Crystal & Space group & Case & Theory & Remark & Result \\
\hline
MoVC2 & R3m, #160 & on the lattice of TiMoC2 & DFT (r2SCAN) & - & room-temperature resistivity 32.4 μΩ·cm \\
Al2Lu5YO2 & I4/mmm, #139 & - & DFT (r2SCAN) & - & average volume per atom 19.5 Å³ per atom \\
NbHf2TiC4 & Pmm2, #25 & - & hybrid DFT (HSE06) & - & average volume per atom 11.5 Å³ per atom \\
CuNb2CS2 & P3m1, #156 & - & DFT (r2SCAN) & - & ρ0 × λ (∥ c) 106.1 10⁻¹⁶ Ω m² \\
GaBr2I & C2/m & at 4 GPa & DFT (LDA) & without LO-TO splitting & highest-frequency Γ mode without LO–TO splitting 321 cm-1 \\
LaSrAsS & R3m, #160 & - & DFT (r2SCAN) & - & lattice parameter along the a axis 4.356 Å; c 21.22 Å; ρ_calc 4.763 g/cm^3; average distance from each atom to its closest neighbor 3.039 Å; shortest La–neighbor distance in the first coordination shell 2.995 Å; distance from La to its farthest first-shell neighbor 3.059 Å \\
CsRbCd2P2 & P4mm & -1.6% biaxial strain in the (001) plane & PBEsol0+SOC & - & wavenumber of the lowest-lying optical phonon at the Brillouin zone centre (negative if imaginary) 64.24 cm-1 \\
Ba2IrO4 & I4/mmm & +3.6% shear strain between [100] and [001] & PET-OMat-S (machine-learned potential) & - & strain energy per atom 2.754 meV atom⁻¹; shearing stress (τ) 1.472 GPa \\